DFT results

Q: What does r2SCAN give for BaSrAg4Ge2Si2 (Amm2) (+4.5% (001) biaxial strain)?
A: The minimum optical phonon frequency ω_min at the Γ point (imaginary modes negative) is 34.92 cm-1.

Task: estimate the mBEEF result for Ga3AlSb2As2 (Amm2).
Answer: cell volume per atom 25.8 Å³/atom

Task: estimate the r2SCAN+D3(BJ) result for InSe (C2/m) (-0.75% (100) biaxial strain) (remark: doubtful: it relaxed to a cell whose proportions differ from the given one's by over 8%).
Answer: minimum optical phonon frequency ω_min at the Γ point (imaginary modes negative) 61.24 cm-1

Q: What does r2SCAN give for B20 PtAl (uniaxial [111] strain of +3.6%, laterally clamped)?
A: The N(E) within ~0.2 eV of EF is 0.208 states/eV per atom, the E_strain is 16.88 meV/atom and the axial stress under uniaxial loading (tensile positive) is 9.802 GPa.